Calculated properties

## YScNi2Bi2 (space group P-4m2, #115)
HSE06 hybrid DFT results
calculated band-gap energy: 0.27 eV